Calculated properties

Formula	Symmetry	Functional	Average volume per atom [Å3/atom]
Zn2H3(BF4)	C2, #5	HSE06+D3	12.4